Q: What does PBEsol+D3(BJ) give for tetragonal strontium thioaluminate (I422) ((110) in-plane biaxial strain of +1.6%)?
A: The wavenumber of the lowest-lying optical phonon at the Brillouin zone centre (negative if imaginary) is 56.64 cm-1.

Task: estimate the PBE0@PBE result for rhombohedral Ba₂AsCl (R3̄m) (cell parameters taken from Ba₂PCl).
Answer: calculated VBM–CBM gap 2.27 eV

Task: estimate the PBEsol result for tetragonal CsAuC₂ (P4₂/mmc).
Answer: me* 0.34 m_e

Task: estimate the SCAN result for cubic ordered Hf₀.₅Zr₀.₅Al₂ (F4̄3m).
Answer: formation energy per atom -0.53 eV per atom

Q: What does HSE06 give for tetragonal BaIrGe (P4/nmm)?
A: The mean atomic volume is 29.3 Å3/atom.

Q: What does SCAN0 give for MgAs2O6 (P-31m)?
A: The calculated direct band gap is 6.392 eV.

Task: estimate the r2SCAN result for Ni2Cu3 (P-3m1).
Answer: ρλ product along [001] 10.62 10⁻¹⁶ Ω m²

Q: What does PBEsol give for tetragonal AgY₂ (P4/mmm)?
A: The electronic density of states near the Fermi level (within about 0.2 eV) is 0.992 states/eV per atom, the G_Hill is 29.39 GPa, the Young's modulus E in the Hill approximation is 75.39 GPa, the elastic modulus C11 is 92.68 GPa, the elastic modulus C12 is 40.58 GPa and the elastic modulus C13 is 43.03 GPa.

Task: estimate the PBEsol result for cubic hafnium trialuminide (Pm3̄m) (under 12 GPa).
Answer: electronic density of states near the Fermi level (within about 0.2 eV) 0.398 states/eV per atom and average band velocity magnitude at EF 8.537 10⁵ m/s

Task: estimate the PET-MAD-S 1.6 (machine-learned potential) result for TlZnRhI6 (P312).
Answer: mean atomic volume 38.3 Å3/atom

Q: What does r²SCAN+D3(BJ) give for N2O (Pnma) (at 2 GPa)?
A: The mean atomic volume is 12.8 Å3/atom.

Q: What does PBEsol give for orthorhombic BaCdPt₂In (F222) (remark: doubtful: the k-mesh, or the interpolation on it, may be too coarse)?
A: The a-axis lattice constant is 6.247 Å and the cell length b is 6.264 Å.

Task: estimate the PET-OMat-S (machine-learned potential) result for ScRuNiSn (F-43m).
Answer: wavenumber of the lowest-lying optical phonon at the Brillouin zone centre (negative if imaginary) 144.3 cm-1

Q: What does WC give for monoclinic La₄Ga₂Pb₃Ge₃ (C2) (remark: doubtful: it includes the strain energy of another functional's geometry)?
A: The formation energy per atom is -0.52 eV per atom.

Task: estimate the LDA result for hexagonal CuZnAs (P6₃mc) ((112̄0) in-plane biaxial strain of +2.4%).
Answer: mean atomic volume 17.6 Å3/atom

Q: What does PET-MAD-S 1.6 (machine-learned potential) give for Ti2Ru3IrAl2 (I-4m2)?
A: The G_Hill is 114.2 GPa, the Young's modulus E in the Hill approximation is 287.5 GPa, the elastic modulus C11 is 346.5 GPa, the elastic modulus C12 is 150.3 GPa, the elastic modulus C13 is 100.0 GPa and the elastic modulus C33 is 396.5 GPa.

Task: estimate the r2SCAN result for orthorhombic PbSn₂Te₃ (Immm).
Answer: calculated VBM–CBM gap 0.37 eV

Q: What does PBEsol give for orthorhombic ordered Mg₀.₅Zn₀.₅Pd (Cmmm)?
A: The calculated VBM–CBM gap is 0.00 eV.

Task: estimate the PET-OMat-S (machine-learned potential) result for orthorhombic Ti₃TaN₂ (Imm2) (remark: without LO-TO splitting).
Answer: highest Γ-point phonon frequency 621 cm-1

Q: What does rVV10 give for O (Cmcm) (at 1.5 GPa) (remark: without LO-TO splitting)?
A: The highest Γ-point phonon frequency is 1494 cm-1.

Task: estimate the r2SCAN result for tetragonal RuNi₂AgAl₄ (P4/mmm).
Answer: mean atomic volume 13.2 Å3/atom

Task: estimate the PET-OMAD-S (machine-learned potential) result for Zn2SeTe (P-4m2).
Answer: mean atomic volume 25.1 Å3/atom

Task: estimate the MS1 result for tetragonal Ag₂PSe₄ (I4̄2m).
Answer: calculated VBM–CBM gap 0.00 eV

Q: What does MACE-MPA-0 (machine-learned potential) give for orthorhombic SrPtO₃ (Cmcm)?
A: The K0 is 129 GPa.